Simulation summary

| compound | space group | method | theoretical minimum vertical band gap [eV] |
|---|---|---|---|
| HZO | P-4m2, #115 | HSE06 | 6.125 |